Computed values

compound; space group; system; functional; remark; calculated Eg [eV]
SnTl2GeP4; Fmm2; -; PBEsol; -; 0.00
hexagonal La2O2S; -; -; WC; -; 2.92
CGeSi3; C2/m; -; SOGGA11; -; 0.00
InGa6P4Sb3; Cm; -; mTASK; -; 0.83
BaMn2PAs; I4mm; -; TM; -; 0.00
Cr3Fe2Ni2 intermetallic; Imm2; at a pressure of 15 GPa; PBEsol; doubtful; 0.00
Cd4Pd2GaAl; P-6m2; -; HSE06; -; 0.00
Rb2GeClBr5; I4mm; (001) in-plane biaxial strain of +2.4%, no out-of-plane cell relaxation; HSE06; -; 2.29
zirconium telluride Zr2Te; Cmcm; -; HSE03; -; 0.00
WNbO4; I41md; -; PBEsol+DMFT; -; 0.00
MgZn2Bi2; P-3m1; -; r2SCAN; -; 0.00
Ti2ZnGa3 intermetallic; Cmmm; -0.5% uniaxial deformation along [100]; HISS; -; 0.00